DFT results

| crystal | system | theory | remark | result |
|---|---|---|---|---|
| SiH<sub>3</sub> on Ni/Si-terminated NiSi(111) in the presence of preadsorbed CO (8.6 × 10¹⁴ cm⁻²) | A = 1.16 nm² | RPBE//rev-vdW-DF2 | the same calculation in rev-vdW-DF2 missed its lab check on clean surfaces; the surface itself rearranges; the layer rearranges into a higher form than its reference, and a lower one may exist | formation energy w.r.t. SiH<sub>4</sub>(g) + H<sub>2</sub>(g) 0.23 eV; adsorption energy relative to that on the clean surface (positive = destabilized) 0.76 eV |
| C on Si's site near the interface of SiO2 on the polar faces of 4H-SiC (model 3) | 1.7 Å into the amorphous SiO2 from interface 1, the Si face, (0001), of 4H-SiC against SiO2, at a site bonded to 4 O, Fermi level at the VBM of 4H-SiC, against graphite and Si | r2SCAN | one site in one model; not checked against measurements | defect formation energy in charge state 0 6.30 eV; defect formation energy in charge state -1 9.99 eV; defect formation energy in charge state -2 11.75 eV |
| a Si vacancy near the interface of HfO2/SiO2 on Si(110) | 2.7 Å into the Si from interface 4, the lower (110) face of Si against SiO2, at a site bonded to 4 Si, Fermi level at the VBM of Si, against Si | r2SCAN | one site in one model; a nearby site is lower; a lower state of another sort isn't counted; not converged with the cell's size; not checked against measurements | defect formation energy in charge state +2 3.20 eV; defect formation energy in charge state +1 3.04 eV |
| adsorbed CH<sub>2</sub>CHCH on θ-CuAl<sub>2</sub>(101) with mixed Al/Cu termination | - | optB88-vdW//rev-vdW-DF2 | the same calculation in rev-vdW-DF2 missed its lab check | formation energy w.r.t. CH<sub>4</sub>(g) + H<sub>2</sub>(g) 3.05 eV |
| Ni(CH<sub>2</sub>CHCH<sub>2</sub>) on δ-Ni<sub>2</sub>Si(100) in the b < a < c setting, Ni-terminated, precovered with SiCl (8.6 nm⁻²) | A = 1.05 nm² | RPBE//rev-vdW-DF2 | the same calculation in rev-vdW-DF2 missed its lab check on clean surfaces; the layer rearranges into a lower form than its reference | formation energy w.r.t. Ni(s) + CH<sub>4</sub>(g) + H<sub>2</sub>(g) 4.49 eV |
| Al_Hf defect near the interface between amorphous HfO<sub>2</sub> and the amorphous SiO<sub>2</sub> beneath it | 0.2 Å into the amorphous HfO2 from interface 2, at a site bonded to 7 O, Fermi level at the VBM of amorphous HfO2, against fcc Al and hcp Hf | r2SCAN | one site in one model; not converged with the cell's size; not checked against measurements | defect formation energy in charge state -1 4.33 eV |
| RuH(PF<sub>3</sub>)<sub>2</sub> on Ru/Si-terminated CsCl-type RuSi(110) precovered with 12.3 Si atoms per square nanometre | A = 0.97 nm² | optB88-vdW//rev-vdW-DF2 | the same calculation in rev-vdW-DF2 missed its lab check on clean surfaces; the surface itself rearranges | E<sub>f</sub> (vs. Ru(s), HF(g), PH<sub>3</sub>(g), H<sub>2</sub>(g)) -5.69 eV; adsorption energy relative to that on the clean surface (positive = destabilized) -0.41 eV |
| oxygen interstitial close to the amorphous ZrO<sub>2</sub>/amorphous SiO<sub>2</sub> interface | host a-ZrO<sub>2</sub>, depth from interface 1: 0.6 Å, bonded neighbors: 2 O at q = +2, 2 Si and 1 Zr at q = -2, Fermi level: VBM of a-ZrO<sub>2</sub>, reservoir: O<sub>2</sub> molecules | HSE06 | one site in one model; its depth differs with its charge; not checked against measurements | defect formation energy in charge state +2 -0.77 eV |
| CH3C(CH)OH adsorbed on Ir(100) | - | RPBE//rev-vdW-DF2 | the same calculation in rev-vdW-DF2 missed its lab check | formation energy (gas-phase references: CH<sub>4</sub>, H<sub>2</sub>O, H<sub>2</sub>) 3.39 eV |
| interstitial O in amorphous InGaZnO4 (cooled at 270 K/ps) | at a site where it rests at charge 0 as a peroxide ion, with O bonded to Zn at 2.00 Å, In at 2.09 Å, and O bonded to In at 2.12 Å, Zn at 2.27 Å, Zn at 2.32 Å, Fermi level at the conduction band minimum, against ½O2 | HISS | a learned potential made the glass; not checked against measurements, and a related check on crystals missed; one site in one model; includes a lasting rearrangement of the glass | formation energy in charge state -2 -2.62 eV |
| CH<sub>3</sub>O/Rh(100) adsorption system | - | optB88-vdW//rev-vdW-DF2 | the same calculation in rev-vdW-DF2 missed its lab check | formation energy (gas-phase references: CH<sub>4</sub>, H<sub>2</sub>O, H<sub>2</sub>) 0.57 eV |
| cyclo[C(CH3)(SiI)CHCHCHCH] adsorbed on Si-terminated HfSi(210) (axes b < c < a) | - | rev-vdW-DF2 | this method missed its lab check; some starts fell apart, so it may be short-lived | ΔE<sub>form</sub> (ref. CH<sub>4</sub>(g), SiH<sub>4</sub>(g), HI(g), H<sub>2</sub>(g)) 3.71 eV |
| CCHCHCHC on Al/Ir-terminated IrAl(110) at an initial Al adatom coverage of 15.6 × 10¹⁴ cm⁻² | A = 1.02 nm² | r2SCAN+rVV10//rev-vdW-DF2 | the same calculation in rev-vdW-DF2 missed its lab check on clean surfaces | formation energy w.r.t. CH<sub>4</sub>(g) + H<sub>2</sub>(g) 6.49 eV; adsorption energy relative to that on the clean surface (positive = destabilized) 0.19 eV |
| Al(N(CH3)2)(dmap) adsorbed on Al/Cu-terminated η2-CuAl(001) (axes b < c < a) | dmap: 1-dimethylamino-2-propoxide | rev-vdW-DF2 | this method missed its lab check | E<sub>form</sub> (ref. Al(s), CH<sub>4</sub>(g), H<sub>2</sub>O(g), NH<sub>3</sub>(g), H<sub>2</sub>(g)) 2.38 eV |
| lithium interstitial close to the amorphous HfO<sub>2</sub>/amorphous InGaZn<sub>4</sub>O<sub>7</sub> interface | 1.6 Å into the amorphous InGaZn4O7 from interface 2, bonded to 4 O + 1 Zn at charge +1, Fermi level at the VBM of amorphous InGaZn4O7, against bcc Li | HISS | one site in one model; includes a wider rearrangement of the stack; a hybrid's energy for a metal is a doubtful reference; not checked against measurements | defect formation energy in charge state +1 -4.64 eV |
| oxygen interstitial close to the amorphous Al<sub>2</sub>O<sub>3</sub>/amorphous SiO<sub>2</sub> interface | 0.3 Å into the amorphous SiO2 from interface 2, bonded to 1 Al + 1 O + 1 Si at charge 0, bonded to 3 Al at charge -2, Fermi level at the VBM of amorphous Al2O3, against O2 molecules | r2SCAN | one site in one model; not checked against measurements | defect formation energy in charge state 0 1.21 eV |
| CHOH–MoSi<sub>2</sub>(110) adsorption system (tetragonal substrate, molybdenum/silicon surface termination) | - | rev-vdW-DF2 | this method missed its lab check | formation energy (gas-phase references: CH<sub>4</sub>, H<sub>2</sub>O, H<sub>2</sub>) 1.43 eV |
| O_i in the interfacial region of Al<sub>2</sub>O<sub>3</sub> on Ge(001) | 0.6 Å into the Ge from interface 2, the lower (001) face of Ge against Al2O3, bonded to 2 Ge at charge 0, bonded to 1 Al + 2 Ge at charge -2, Fermi level at the VBM of Ge, against O2 molecules | HISS | one site in one model; not checked against measurements | defect formation energy in charge state -2 -0.43 eV |
| fluorine interstitial (F_i) in a-In-Ga-Zn-O with In:Ga:Zn = 1:4:1 | site where it relaxes to a fluoride ion in the -1 charge state, F coordinated to Ga (1.90 Å) and In (2.19 Å), Fermi level at the CBM, relative to ½F<sub>2</sub> | HSE06 | a learned potential made the glass; not checked against measurements; one site in one model; includes a lasting rearrangement of the glass | formation energy in charge state -1 -3.81 eV |
| CH<sub>3</sub>NCH adspecies on the Al termination of NiAl(100) | - | optB88-vdW//rev-vdW-DF2 | the same calculation in rev-vdW-DF2 missed its lab check | formation energy (gas-phase references: CH<sub>4</sub>, NH<sub>3</sub>, H<sub>2</sub>) 0.48 eV |
| interstitial O in amorphous Ga-Zn oxide (Ga:Zn = 1:2) | at a site where it rests at charge 0 as a peroxide ion, with O bonded to Ga at 1.94 Å, Ga at 1.94 Å, and O bonded to Zn at 2.05 Å, Zn at 2.06 Å, Fermi level at the conduction band minimum, against ½O2 | HSE06 | a learned potential made the glass; not checked against measurements, and a related check on crystals missed; one site in one model; a lower form exists; includes a lasting rearrangement of the glass | formation energy in charge state -2 -2.06 eV |
| oxygen interstitial close to the amorphous HfO<sub>2</sub>/amorphous InGaZnO<sub>4</sub> interface | 5.5 Å deep in a-HfO<sub>2</sub> from interface 2, 2 Hf + 1 O bonded in charge state +2, 3 Hf bonded in charge state -2, E<sub>F</sub> = VBM of amorphous InGaZnO<sub>4</sub>, O<sub>2</sub>-molecule chemical potential | HISS | one site in one model; the defect moves or rebonds away from this site; not checked against measurements | defect formation energy in charge state +2 -2.94 eV; defect formation energy in charge state 0 0.69 eV |
| interstitial O in amorphous In-Ga-Zn oxide (In:Ga:Zn = 2:1:2) | at a site where it rests at charge 0 as a peroxide ion, with O bonded to Ga at 2.12 Å, In at 2.23 Å, and O bonded to Ga at 1.94 Å, Zn at 1.97 Å, Fermi level at the conduction band minimum, against ½O2 | HSE06 (relaxed in HSE06) | a learned potential made the glass; not checked against measurements, and a related check on crystals missed; one site in one model; the glass itself moved as HSE06 relaxed it | formation energy in charge state -2 -0.92 eV |
| Zn_Hf defect near the interface between amorphous HfO<sub>2</sub> and the amorphous In<sub>3</sub>GaZn<sub>2</sub>O<sub>8</sub> beneath it | 0.1 Å into the amorphous In3GaZn2O8 from interface 1, at a site bonded to 6 O, Fermi level at the VBM of amorphous In3GaZn2O8, against hcp Zn and hcp Hf | HISS | one site in one model; a hybrid's energy for a metal is a doubtful reference; not checked against measurements | defect formation energy in charge state 0 8.81 eV; defect formation energy in charge state -1 11.19 eV; defect formation energy in charge state -2 12.63 eV |